DFT results

compound	case	theory	remark	stable charge with the Fermi level at the VBM of diamond [e]	stable charge with the Fermi level at the CBM of diamond [e]
a C dangling bond (backed by three C) near the interface of SiO2 on diamond(111)	0.9 Å into the diamond from interface 1	HISS	one site in one model; shallow levels aren't counted	1	-1